We ran CCSD(T)//ωB97X-D3(BJ) on the gas-phase dissociation Te(OiPr)2 → Te(OiPr) + OiPr (remark: not checked against measurements) and found that its dissociation energy at 0 K is 2.59 eV. When the gas-phase dissociation LaCl2(OiPr) → LaCl2 + OiPr is calculated with CCSD(T)//ωB97X-D3(BJ) (remark: not checked against measurements), the dissociation energy at 0 K is 5.18 eV.